- aqueous Zr-O scission with H3PO4 as the etching species (Zr(OH)3-OZr(OH)3 cluster for ZrO2), pathway with the entering group first bound to the metal, at 1 M etchant with 3 more explicit waters: ωB97M-V/C-PCM//B3LYP-D4 (remark: this method missed its lab check; the change with temperature is unreliable; the metal has fewer neighbors than in many solids, so may react far more easily than its film; the metal may hold too few waters; ωB97M-V's barriers on metals are below measured ones; forms with a further bridge, which can be much lower, were left out) log10 of the pseudo-first-order Eyring rate constant per bond in s⁻¹ at 80 °C and 1 mol/L etchant 4.2, log10 of the pseudo-first-order Eyring rate constant per bond in s⁻¹ at 160 °C and 1 mol/L etchant 5.6
- bare Ir(111), ordered monolayer of the phosphonic acid C18H39O3P (R-PO(OH)2 → RPO3* + H2, R = octadecyl), 3.93 molecules per nm², 1 per cell: optB88-vdW on rev-vdW-DF2 geometries (remark: this kind of calculation missed its lab check; such changes were mostly too negative; noisy by about 0.05 eV) work function difference (coated minus uncoated) -1.66 eV
- corundum (alumina), interstitial copper atom paired with a lanthanum-on-aluminum substitution, charge 0, spin 1/2, about C1 symmetry, nucleus: Cu with 3 O at 1.95 to 2.00 Å and 1 Al at 2.17 Å, part of the defect and with the most spin: r2SCAN on HSE06 geometries (remark: transition-metal guests' couplings missed their lab check; this charge is never the stable one) A_iso(⁶³Cu) 3060 MHz, axial hyperfine parameter b of copper-63 (A∥ = a_iso + 2b) 56.9 MHz
- Rh (rhodium) (No. 225), Sn impurity on the (111) surface, unreconstructed stepped (332) surface, 12.3 Å wide terraces, close-packed B steps with triangular microfacets, one first-layer Rh at the terrace center replaced by Sn every 8.0 Å parallel to the step: PBEsol (remark: converged only to about 0.04 eV) work function minus that of the bare surface 0.00 eV
- CdS:In (wurtzite, P6₃mc) with In replacing 2.78% of the Cd atoms (5.5×10²⁰ cm⁻³), non-SOC calculation, ordered array of charge-neutral dopants, undoped r2SCAN+rVV10 cell parameters: r2SCAN (remark: the same calculation in HSE06 missed its lab check) calculated Δ(EC − EV) of the pristine host with the same density n of jellium-compensated electrons -0.016 eV, optical band gap widening (undoped host, same electron concentration, jellium background) 1.077 eV, optical mass of the pristine host at the same free-electron density with compensating jellium 0.375 m_0, bare plasma frequency ωp of the dopant-free host with equally many electrons in jellium 1.43 eV
- thermal ALD of ScSi on Sc/Si-terminated ScSi(010) (axes c < a < b) from ScCp3, then Si2H6, doses: 10 Pa for 2 s then 100 Pa for 10 s, with 5 s purges: a mean-field microkinetic model on rev-vdW-DF2 (worse than guessing on published processes) (remark: this model missed its lab check; the model has no silicide that is richer in Si; the precursor already loosens a ligand as it lands; the model has no sink for the precursor's carbon, so any that stays limits growth; no growth of ScSi; that may be false, as this functional puts deposition too far uphill) net Sc gain per ALD cycle at a substrate temperature of 100 °C 0.00 atoms/nm²
- Au on W's site in amorphous Ta40W35Si25, mean over sites: RPBE on r2SCAN geometries (remark: not checked against measurements; a learned potential made the glass; only 2 sites gave a value) E_sub (vs. bulk Au and bulk W) 0.35 eV
- chlorine interstitial defect in amorphous In-Ga-Zn oxide of metal composition In:Ga:Zn = 4:1:1, avg. over sites: r2SCAN + transition-state theory (remark: a learned potential made the glass; not checked against measurements; a lower hop is often missed; one hop doesn't show how mobile it is) log10 Γ for the lowest-barrier hop of Cl to another site, Γ in s⁻¹, q = -1, 100 °C -8.8, log10 Γ for the lowest-barrier hop of Cl to another site, Γ in s⁻¹, q = -1, 250 °C -2.4, log10 Γ for the lowest-barrier hop of Cl to another site, Γ in s⁻¹, q = -1, 400 °C 1.1
- Ga-O bond breaking by acid hydrolysis (H3O⁺, aqueous) in the GaF2(H2O)-OGa(OH)2(H2O) cluster model of Ga2O3, microsolvated by 3 additional H2O, c(etchant) = 1 mol/L, bond hydrolysis: LC-ωPBE-D3(BJ)/SMD//B3LYP-D4 (remark: this method missed its lab check; the change with temperature is unreliable; the metal has fewer neighbors than in many solids, so may react far more easily than its film; the metal may hold too few waters; ωB97M-V's barriers on metals are below measured ones; forms with a further bridge, which can be much lower, were left out) log10 of the pseudo-first-order Eyring rate constant per bond in s⁻¹ at 80 °C and 1 mol/L etchant 5.7
- bare α-quartz SiO2(0001), closed by siloxane bridges, one impact of a neutral 50 eV Ar atom, incident along the normal, on a line that passes 1.66 Å from O at the top and 1.59 Å from O 0.2 Å below the top, slab at 0 K, depths below the host's highest atom, negative above it: r2SCAN molecular dynamics (remark: one trajectory, not a mean) projectile dNN (t = 549.8 fs) 2.53 angstrom
- V at the Σ11 (332) symmetric tilt grain boundary about [1-10] in bcc Mo, 1 solute atom per 0.93 nm²: PBEsol (remark: the same calculation in r2SCAN missed its lab check) minimum segregation energy over all sites, relative to a substitutional site in bulk Mo (negative if bound) 0.06 eV
- zircon-type hafnium silicate, interstitial hydrogen atom paired with an yttrium-on-hafnium substitution, energetically preferred configuration in each charge state: HSE06 (remark: not checked against measurements) lowest principal value of the force dipole tensor at defect charge q = 0 (positive when it dilates the crystal) 11.4 eV, second-largest principal component of the elastic dipole tensor for charge state 0 (positive if the defect expands the lattice) 14.4 eV, largest principal value of the elastic dipole tensor in charge state 0 (positive for lattice expansion) 16.3 eV
- Mo3Si (trimolybdenum silicide) (No. 223), interstitial chlorine atom, lowest-energy site, Cl referenced to HCl with H2 as by-product: RPBE on rescaled r2SCAN geometries (remark: not checked against measurements) dissolution energy neglecting zero-point vibrations 8.45 eV, solution energy with zero-point vibrational energy (ZPVE) evaluated at the r2SCAN level 8.48 eV
- fluorinated monoclinic HfO2(001), with 7.6 bridging F per nm², F atom (bonded to C, and to Hf of the surface) of intact adsorbed hexafluoroacetylacetone (enol), coverage 0.95 per nm²: HSE06 ΔSCF on r2SCAN+rVV10 geometries (remark: its lab check passed, but had no case like this; one of several forms of this termination; the surface is metastable, as it has a lower form; at best metastable, as a reacted form is lower) F 1s binding energy (referenced to the vacuum level of the adsorbate-free surface, calibrated to one measured line) 694.10 eV
- ordered In0.25Al0.75P (No. 215), interstitial silver atom, ordered phase of the alloy: r2SCAN with HSE06 band edges (remark: a lower state may be missing) q_max (stable charge states) 1 e, lowest stable charge state 0.00 e
- H interstitial in amorphous In-Sn-O (In:Sn = 5:1), Δμ = 0 relative to ½H2, EF = CBM, sample 3 with 155 atoms: HISS (remark: a learned potential made the glass; the activation energy is too high, to judge by measurements on In-Ga-Zn oxides) E_f + Em (lowest formation energy, long-range migration barrier), q = +1 0.07 eV